At the RPBE at r²SCAN's lattice level, the hydrogen-hydrogen pair (H_i–H_i) in hexagonal lanthanum sesquioxide (charge 0, C2h symmetry) shows a bond length r(H–H) in the defect center of 0.750 Å.